Computed values

HSE gives a boron atom occupying an aluminum lattice site (next to 1 N) in In3Al2N4As (space group Cm, #8) (1 in 6) a N(E) within ~0.4 eV of E_F of 0.038 states/eV per atom. r²SCAN+D3(BJ) gives a scandium atom occupying a zirconium lattice site (site 2 of 2) in Hf4Zr3N8 (space group C2/m, #12) (1 in 6) a N(E) within ~0.4 eV of E_F of 0.191 states/eV per atom. GGA-PBEsol predicts that neutral indium on the yttrium site (next to 2 In, 3 Te and 10 Y) in Y10In3Te3 (space group P-62m, #189) (32-atom cell) has a N(E) within ~0.4 eV of E_F of 0.765 states/eV per atom. GGA-PBEsol predicts that an indium atom occupying a gallium lattice site (4-fold site) in Sr2Au4Ga3Ge (space group C222, #21) (1 in 9) (remark: doubtful: it relaxed to a cell whose proportions differ from the given one's by over 8%) has a N(E) within ~0.4 eV of E_F of 0.415 states/eV per atom. LDA predicts that Ta2W3C5 (space group P-6m2) has a N(E) within ~0.4 eV of E_F of 0.423 states/eV per atom. r²SCAN gives Ta5WAs6 (space group Amm2, #38) a N(E) within ~0.4 eV of E_F of 0.468 states/eV per atom and an energy of mixing ΔE_mix (reference states: WAs and TaAs, both in space group Cmcm) of -9.559 meV atom⁻¹. SOGGA gives ZrCoGe (space group Pnma, #62) a N(E) within ~0.4 eV of E_F of 0.724 states/eV per atom. HSE predicts that a zinc atom occupying a copper lattice site in LaYAgCu (space group P4mm, #99) (1 in 8) has a N(E) within ~0.4 eV of E_F of 0.684 states/eV per atom. LDA predicts that I substituting for Te in Y2TeSe (space group P4mm) (1 in 8) has a N(E) within ~0.4 eV of E_F of 0.530 states/eV per atom. HISS gives a neutral tin vacancy in La9ScSn2 (space group P4/mmm, #123) (24-atom cell) a N(E) within ~0.4 eV of E_F of 1.154 states/eV per atom. r²SCAN+SOC predicts that a germanium atom occupying a silicon lattice site (site 2 of 2) in CaZrIr4Si4 (space group P4/mmm, #123) (1 in 16) has a N(E) within ~0.4 eV of E_F of 0.289 states/eV per atom. MS1 predicts that TaRhZn2 (space group P4mm, #99) has a N(E) within ~0.4 eV of E_F of 0.452 states/eV per atom. r²SCAN gives a silicon atom occupying an aluminum lattice site (site 6 of 6) in PtNiCu2Al6 (space group P3m1, #156) (1 in 24) a N(E) within ~0.4 eV of E_F of 0.191 states/eV per atom. WC predicts that Ag2Cu3Al8 (space group Cmmm, #65) has a N(E) within ~0.4 eV of E_F of 0.267 states/eV per atom. r²SCAN+SOC gives Cr substituting for Nb in Nb2GaC MAX phase (space group P63/mmc) (1 in 16) a N(E) within ~0.4 eV of E_F of 0.422 states/eV per atom. r²SCAN+rVV10 gives Nb2SnReSe8 (space group Cm, #8) a N(E) within ~0.4 eV of E_F of 0.368 states/eV per atom.